With r2SCAN+U, we obtain for Ni3HF5 (Pmn21) a calculated band gap of 3.90 eV.
With hybrid DFT (HSE06), we obtain for Sc2Se2S (Pmmm) a calculated band gap of 1.72 eV.